compound	symmetry	case	method	frequency of the lowest Γ-point optical mode (negative values denote imaginary frequencies) [cm-1]
LiMg₂Sn	Cm	-	PET-OMat-S (machine-learned potential)	84.64
ordered GaP₀.₆As₀.₄	R3m	-	PBE	47.44
Sr₂MoRuO₆	I4/m	-	PBE	-33.74
TiWGa6	C2/m	-	PBE	87.12
HfTi2N3	Immm	-	PET-OMAD-S (machine-learned potential)	166.5
PtCuAl₄	P4/mmm	-	PBE	107.3
In₂GaAl₂Sb₅	R3m	-	PET-MAD-S 1.6 (machine-learned potential)	28.86
PdNiGeSi	Pmm2	-	MACE-MPA-0 (machine-learned potential)	111.3
Ga₂Al₂GeO₈	C2/m	-	MACE-MPA-0+D3(BJ) (machine-learned potential)	111.4
NbRu₂Al	P4/mmm	-	PBE	151.9
Ga₄TeSeS₂	Cm	-	MACE-MPA-0+D3(BJ) (machine-learned potential)	59.68
HfNb₃Ti₂C₆	C2/m	-	PET-OMat-S (machine-learned potential)	137.7
CoAgAs₄	P2₁/c	-	PBEsol	70.27
TiNbC	P3m1	-	PET-OMAD-S (machine-learned potential)	212.2
3R graphite (carbon)	-	two-dimensional (2D) nanosheet, 5L	rev-vdW-DF2	16.49
Ni₂AsI	P6̄m2	-	PET-OMat-S (machine-learned potential)	56.59